Computed values

Compound & Space group & Theory & Theoretical min. direct gap [eV] & Theoretical band gap with SOC [eV] \\
\hline
cubic Y₃Ga₃Ti₂O₁₂ & Ia-3d & HSE06 & 2.15 & 2.15 \\